Calculated properties

We ran PET-MAD-S 1.6 (machine-learned potential) on ordered Sn0.5Ge0.5 (space group F222, orthorhombic) and found that its volume is 23.2 Å³ per atom.